Simulation summary

wurtzite AlN (P63mc), Cr on Al's site, charge +1, spin 1, about C3v symmetry, nucleus: Cr with 4 N at 1.86 to 1.89 Å, part of the defect and with the most spin; r2SCAN on HSE06 geometries (remark: transition-metal guests' couplings missed their lab check; the orbital term is left out, and may be large; in a test radical the isotropic part was over 25% off the all-electron value); b(⁵³Cr) (hyperfine convention A∥ = a_iso + 2b): -2.40 MHz